{"formula": "adsorption system of SiH₄ on hydroxylated HfO₂(1̄11) (monoclinic phase), 2.3 terminal and 2.3 bridging OH nm^-2", "case": "molecular adsorption, coverage 0.76 nm⁻²", "xc": "RPBE-D3//r2SCAN+rVV10", "remark": "not checked against measurements", "adsorption energy (negative if bound) [eV]": -0.11}
{"formula": "SiCl₂ on Si-terminated MnP-type RhSi(011), axes b < a < c", "xc": "r2SCAN+rVV10//rev-vdW-DF2", "remark": "the same calculation in rev-vdW-DF2 missed its lab check", "adsorption energy E_ads (negative = bound) [eV]": -3.11, "formation energy referenced to gas-phase HCl, SiH₄ and H₂ [eV]": -3.02}
{"formula": "SiCl₄ adsorbed on α-cristobalite SiO₂(101) with 4.9 Cl per nm²", "case": "molecular adsorption, coverage 0.61 nm⁻²", "xc": "HSE06-D3//r2SCAN+rVV10", "remark": "not checked against measurements", "adsorption energy (negative if bound) [eV]": -0.43}
{"formula": "HCOOH on Mo(110) with 5.3 preadsorbed Cl atoms per nm²", "case": "periodic surface cell of 1.12 square nanometres", "xc": "r2SCAN+rVV10//rev-vdW-DF2", "remark": "the same calculation in rev-vdW-DF2 missed its lab check on clean surfaces; the layer rearranges into a higher form than its reference, and a lower one may exist", "adsorption energy E_ads (negative = bound) [eV]": -1.22, "change in adsorption energy relative to the clean surface (positive = weaker binding) [eV]": 0.71}
{"formula": "CH₃C(CH₂)OH/Ru(101̄5)", "xc": "optB88-vdW//rev-vdW-DF2", "remark": "the same calculation in rev-vdW-DF2 missed its lab check", "adsorption energy E_ads (negative = bound) [eV]": -1.93, "formation energy referenced to gas-phase CH₄, H₂O and H₂ [eV]": 1.38}
{"formula": "BCl₃ on fluorinated α-Al₂O₃(0001) with 15.3 bridging F/nm²", "case": "molecular adsorption, coverage 0.73 nm⁻²", "xc": "HSE06-D3//r2SCAN+rVV10", "remark": "not checked against measurements", "adsorption energy (negative if bound) [eV]": -0.39}
{"formula": "HfCl4 adsorbed on amorphous Si3N4 with 4.3 F and 4.3 NH per nm²", "case": "coverage 0.86 per nm², intact", "xc": "HSE06-D3//r2SCAN+rVV10", "remark": "not checked against measurements; one small patch, and a learned potential made the glass; the surface is metastable, as it has a lower form", "adsorption energy (negative if bound) [eV]": -1.17}
{"formula": "fluorine adatom on silicon-precovered rhodium (111) (15.9 × 10¹⁴ Si atoms/cm²)", "case": "periodic surface cell of 1.01 square nanometres", "xc": "r2SCAN+rVV10//rev-vdW-DF2", "remark": "the same calculation in rev-vdW-DF2 missed its lab check on clean surfaces; the slab's lower magnetic state isn't used", "adsorption energy E_ads (negative = bound) [eV]": -4.72, "change in adsorption energy relative to the clean surface (positive = weaker binding) [eV]": -0.97}
{"formula": "SiBr2Cl2 adsorbed on Si-terminated C49-TiSi2(021) (axes a < c < b)", "xc": "r2SCAN+rVV10//rev-vdW-DF2", "remark": "the same calculation in rev-vdW-DF2 missed its lab check", "adsorption energy E_ads (negative = bound) [eV]": -0.42, "E_form using HCl, SiH₄, HBr and H₂ gases as references [eV]": -3.63}
{"formula": "NMe3 adsorbed on Si(100)-(2×1), with one Cl on each dimer atom", "case": "coverage 0.85 per nm², intact", "xc": "RPBE-D3//r2SCAN+rVV10", "remark": "not checked against measurements", "adsorption energy (negative if bound) [eV]": -0.26}
{"formula": "SiH2(NHtBu)2 adsorbed on Ge(100)-(2×1), with one H on each dimer atom", "case": "molecular adsorption, coverage 0.39 nm⁻²", "xc": "HSE06-D3//r2SCAN+rVV10", "remark": "not checked against measurements", "adsorption energy (negative if bound) [eV]": -0.71}
{"formula": "CH₃C(CH₂)CH₃ adsorbed on NiAl(110) exposing both Al and Ni atoms", "xc": "rev-vdW-DF2", "remark": "this method missed its lab check", "adsorption energy E_ads (negative = bound) [eV]": -0.49, "formation energy referenced to gas-phase CH₄ and H₂ [eV]": 2.80}
{"formula": "Ta(NMe2)5 adsorbed on bare anatase TiO2(101)", "case": "coverage 0.52 per nm², intact", "xc": "HSE06-D3//r2SCAN+rVV10", "remark": "not checked against measurements", "adsorption energy (negative if bound) [eV]": -1.72}
{"formula": "RuF₃ adsorbed on Al-terminated RuAl(100) with 9.3 × 10¹⁴ atoms/cm² of predeposited Al", "case": "periodic surface cell of 1.07 square nanometres", "xc": "r2SCAN+rVV10//rev-vdW-DF2", "remark": "the same calculation in rev-vdW-DF2 missed its lab check on clean surfaces; a bond is so stretched that an adsorbate may be little more than its pieces; an adsorbed state may be short-lived", "adsorption energy E_ads (negative = bound) [eV]": -7.70}